Computed values

r²SCAN+U shifted to the HSE06 gap predicts that Ba2FeInO5 (Imma) has a static index of refraction (electronic only) of 2.01, a high-frequency dielectric constant ε∞ of 4.05, a refractive index at 589 nm of 2.07, a static electronic birefringence of 0.024, a birefringence value (Δn) at λ = 589 nm of 0.027 and an Abbe no. of 22.
r²SCAN gives Ni6Al2B (Fm-3m) a heat of formation of -0.5 eV/atom.
r²SCAN+rVV10 gives La6Bi3TeSe2 (C2/m) a Vzz at the Te nucleus of -3.54 ×10²¹ V/m², a quadrupole asymmetry parameter for tellurium of 0.69, a Vzz at the Se nucleus of -2.06 ×10²¹ V/m² and a quadrupole asymmetry parameter for selenium of 0.51.
r²SCAN+rVV10 shifted to the HSE06 gap predicts that chalcanthite (CuSO4·5H2O) has a static index of refraction (electronic only) of 1.52, a high-frequency dielectric constant ε∞ of 2.30, a refractive index at 589 nm of 1.52, a static electronic birefringence of 0.021, a birefringence value (Δn) at λ = 589 nm of 0.022 and an Abbe no. of 87. When it is measured, the refractive index is 1.54 (chalcanthite, at 589 nm) and the size of the birefringence is 0.029 (chalcanthite, single crystal, at 589 nm).
r²SCAN predicts that ScReGe2 (Pbam) has a Sc 3d PDOS at EF (states/eV/Sc atom) of 0.31, a Re 5d PDOS at EF (states/eV/Re atom) of 0.52, a Ge 4s PDOS at EF (states/eV/Ge atom) of 0.014 and a Ge 4p PDOS at EF (states/eV/Ge atom) of 0.10.
r²SCAN predicts that Nb2V3Ga (R-3m) has a CIELAB lightness L* of 82, a CIELAB a* (+ red, − green) of 1, a CIE 1976 b* coordinate of 5 and a C*ab of 5.
r²SCAN gives Ru-99 Mossbauer data on CoRu3Al4 (I4/mmm) a mean IS (vs. metallic Ru) of -0.36 mm/s.
r²SCAN+U+rVV10 gives Mn3In2I8 (C2/m) a shortest Mn–I distance of 2.89 angstrom and a shortest In–I distance of 3.25 angstrom.
r²SCAN+rVV10 gives TlHgInI2 (P21/m) an atomic volume of 35 Å³ per atom.
r²SCAN predicts that V3Pd2 (I4/mmm) has an ε″ (interband, 0.5 eV) of 108, an ε″ (interband, 0.75 eV) of 70, an ε″ (interband, 1 eV) of 45, an ε″ (interband, 1.25 eV) of 41, an ε″ (interband, 1.5 eV) of 40 and an ε″ (interband, 2 eV) of 32.
r²SCAN predicts that Ta2V2Mo3 (C2/m) has an average volume of tantalum atoms by Bader partitioning of 16.5 Å³, an average volume of vanadium atoms by Bader partitioning of 11.7 Å³ and an average volume of molybdenum atoms by Bader partitioning of 17.5 Å³.
r²SCAN gives Ba2BiTeO6 (Fm-3m) a heat of formation of -2.0 eV/atom.